{"compound": "CaPtPb2O6", "space_group": "Cmmm", "method": "AM05", "electronic density of states near the Fermi level (within about 0.4 eV) [states/eV per atom]": 0.302}